DFT results

When the fcc Ir Σ9 (221)[1-10] symmetrical tilt grain boundary containing N (interstitially segregated, 1.13 solute atoms per square nanometre) is calculated with r²SCAN, the smallest distance between an nitrogen atom and any iridium atom is 2.04 Å, the Q_Bader of solute N is -0.90 e and the normal expansion relative to the clean grain boundary is 0.04 Å.